Computed values

With HSE, we obtain for Cl incorporated on the I sublattice (Cl(I)) in NaH4O2I (space group P-1) (1 in 6) a lattice constant a of 5.934 Å, a lattice constant b of 7.135 Å, a lattice constant c of 7.068 Å, a mean distance from the doped site to its 4 nearest neighbours of 2.425 Å and a change in volume per atom of -3.627 %.
Calculations on Ti4NiZn (space group P4/mmm) with r²SCAN yield a lattice constant a of 2.981 Å, a lattice constant c of 10.30 Å, a density of 5.723 g/cm³, a mean distance to the nearest neighbour of 2.681 Å and a shortest distance between two atoms of 2.610 Å.
Calculations on Si incorporated on the Se sublattice (Si(Se)) in cinnabar-type HgSe (1 in 12) with r2SCAN+D3(BJ) yield a lattice constant a of 4.286 Å, a lattice constant c of 9.675 Å, a mean distance from the doped site to its 2 nearest neighbours of 2.462 Å and a change in volume per atom of -2.253 %.
Calculations on In2Al4P5As (space group P3m1) with r²SCAN yield a lattice constant a of 3.985 Å and a lattice constant c of 19.71 Å.
With r²SCAN, we obtain for MgSc3Ru2 (space group P4/mmm) a lattice constant a of 3.247 Å, a lattice constant c of 10.77 Å, a density of 5.283 g/cm³, a mean distance to the nearest neighbour of 2.818 Å and a mean distance from Sc to its 4 nearest neighbours of 2.747 Å.
Calculations on a (110) slab of Ta3MnRu2 (about 9 Å thick) with GGA-PBEsol yield a lattice constant a of 4.296 Å, a lattice constant b of 9.721 Å, a mean distance to the nearest neighbour of 2.583 Å and a height between the outermost atoms of 6.737 Å.
Calculations on Zr3Pd2Zn7 (space group C2/m) with r²SCAN yield a lattice constant a of 8.948 Å, a lattice constant b of 5.166 Å and a lattice constant c of 8.894 Å.
With r²SCAN, we obtain for Hf3AlN (space group Cmcm) a lattice constant a of 3.310 Å, a lattice constant b of 11.34 Å and a lattice constant c of 8.854 Å.
Calculations on Sr3Lu4O9 (space group R3) with GGA-PBEsol yield a lattice constant a of 5.830 Å and a lattice constant c of 24.60 Å.
Calculations on Ge substituting for In in Rh3In (space group I4/mmm) (1 in 8) with r²SCAN yield a lattice constant a of 3.955 Å, a lattice constant c of 7.626 Å, a mean distance from the doped site to its 12 nearest neighbours of 2.707 Å and a change in volume per atom of -0.991 %.
Calculations on RbCrI3 (space group P-1) with GGA-PBEsol yield a lattice constant a of 6.720 Å, a lattice constant b of 7.869 Å and a lattice constant c of 7.869 Å.
Calculations on Ni incorporated on the Cu sublattice (Ni(Cu)) in V2CuAl (space group P4/mmm) (1 in 8) with r²SCAN yield a lattice constant a of 3.539 Å, a lattice constant c of 4.159 Å, a mean distance from the doped site to its 12 nearest neighbours of 2.640 Å and a change in volume per atom of -0.338 %.
With r²SCAN, we obtain for AlSnS2 (space group R-3m) a lattice constant a of 3.474 Å and a lattice constant c of 24.30 Å.
Calculations on Sr2B2S5 (space group P1) with HSE yield a lattice constant a of 5.697 Å, a lattice constant b of 6.065 Å and a lattice constant c of 8.066 Å.
Calculations on Ga8TeSe7 (space group P1) with r2SCAN+D3(BJ) yield a lattice constant a of 3.800 Å, a lattice constant b of 6.572 Å and a lattice constant c of 16.68 Å.
Calculations on Ta3Nb5As3P5 (space group P1) with r²SCAN yield a lattice constant a of 3.379 Å, a lattice constant b of 6.246 Å and a lattice constant c of 13.27 Å.
With r²SCAN, we obtain for C substituting for N (site 3 of 4) in InGa3N4 (space group R3m) (25% C) a lattice constant a of 3.251 Å, a lattice constant c of 33.16 Å, a mean distance from the doped site to its 4 nearest neighbours of 2.118 Å and a change in volume per atom of 1.566 %.
Calculations on Au substituting for Ag (13-fold site) in BaMg2Ag4Zn (space group R-3m) (1 in 16) with r²SCAN yield a lattice constant a of 4.643 Å, a lattice constant c of 29.11 Å, a mean distance from the doped site to its 13 nearest neighbours of 3.036 Å and a change in volume per atom of -0.125 %.
With r²SCAN, we obtain for SrYPt2P2 (space group P-3m1) a lattice constant a of 4.115 Å and a lattice constant c of 8.386 Å.
With r²SCAN, we obtain for MgCd4O5 (space group I4/m) a lattice constant a of 7.335 Å, a lattice constant c of 4.640 Å, a density of 7.370 g/cm³, a mean distance to the nearest neighbour of 2.226 Å and a mean distance from Cd to its 6 nearest neighbours of 2.353 Å.
Calculations on Co incorporated on the Ni sublattice (Co(Ni)) (next to 4 Mo and 8 Pt) in MoPt4Ni3 (space group C2/m) (1 in 12) with r²SCAN yield a lattice constant a of 5.415 Å, a lattice constant b of 5.416 Å, a lattice constant c of 7.940 Å, a mean distance from the doped site to its 12 nearest neighbours of 2.690 Å and a change in volume per atom of 0.129 %.
With HSE, we obtain for ScAgTe2 (space group R3m) a lattice constant a of 4.253 Å, a lattice constant c of 22.46 Å, a density of 5.776 g/cm³, a mean distance to the nearest neighbour of 2.807 Å and a shortest distance between two atoms of 2.724 Å.
Calculations on AgZn2AlS4 (space group I-42m) with GGA-PBEsol yield a lattice constant a of 5.477 Å, a lattice constant c of 10.64 Å, a density of 4.098 g/cm³, a mean distance to the nearest neighbour of 2.306 Å and a mean distance from Zn to its 4 nearest neighbours of 2.332 Å.
With r2SCAN+rVV10, we obtain for Ag2InNiF8 (space group P2/m) a lattice constant a of 5.145 Å, a lattice constant b of 6.417 Å and a lattice constant c of 5.163 Å.
With r²SCAN, we obtain for Cs2FeH4 (space group I4/mmm) a lattice constant a of 6.489 Å, a lattice constant c of 8.142 Å, a density of 3.155 g/cm³, a mean distance to the nearest neighbour of 2.059 Å and a mean distance from Cs to its 8 nearest neighbours of 3.139 Å.
With r²SCAN, we obtain for Ga incorporated on the Hg sublattice (Ga(Hg)) (site 4 of 4) in Hg4Zn2Se3Te3 (space group Pm) (1 in 8) a lattice constant a of 7.601 Å, a lattice constant b of 4.374 Å, a lattice constant c of 10.76 Å, a mean distance from the doped site to its 4 nearest neighbours of 2.652 Å and a change in volume per atom of -0.645 %.
Calculations on IrRhCuSi (space group F-43m) with r²SCAN yield a lattice constant a of 5.860 Å.
Calculations on Fe5As (space group Cmmm) with GGA-PBEsol yield a lattice constant a of 2.909 Å, a lattice constant b of 11.85 Å, a lattice constant c of 3.894 Å, a density of 8.763 g/cm³, a mean distance to the nearest neighbour of 2.426 Å and a shortest distance between two atoms of 2.422 Å.
Calculations on Ti4AgCu3Al4 (space group Amm2) with r²SCAN yield a lattice constant a of 8.141 Å, a lattice constant b of 5.098 Å and a lattice constant c of 8.713 Å.
With r²SCAN, we obtain for SrIrCoSi2 (space group I-4m2) a lattice constant a of 4.031 Å and a lattice constant c of 10.63 Å.
With r²SCAN, we obtain for Mn3AuN (space group Pm-3m) (remark: not the ground state) a lattice constant a of 4.019 Å. When Mn3AuN (Pm-3m) is measured, a = 4.024 Å (Mn4N type, 298 K).
Calculations on TaIr17Al54 (space group R3m) with r²SCAN yield a lattice constant a of 12.84 Å and a lattice constant c of 23.37 Å.